{"formula": "Sn2GeSeTe2", "sg": "P3m1", "xc": "MACE-MPA-0 (machine-learned potential)", "bulk modulus [GPa]": 25}
{"formula": "rock-salt AlAs", "xc": "PET-OMat-S (machine-learned potential)", "bulk modulus [GPa]": 73, "measured": "AlAs (zincblende, F-43m): bulk modulus = 77.9 GPa"}
{"formula": "TaNb3N4", "sg": "Imm2", "xc": "PET-MAD-S 1.6 (machine-learned potential)", "bulk modulus [GPa]": 239}
{"formula": "Sn3SiC4", "sg": "P-43m", "xc": "PBE", "bulk modulus [GPa]": 142}